{"formula": "V_O–H complex near the a-HfO₂/a-SiO₂ interface", "case": "2.0 Å into the amorphous HfO2 from interface 1", "xc": "r²SCAN", "remark": "one site in one model; the defect moves or rebonds away from this site; a lower structure may be missing; not checked against measurements", "E_b (positive if bound) vs. interstitial H 3.8 Å into amorphous HfO₂, E_F at mid-gap of amorphous HfO₂ [eV]": -0.31}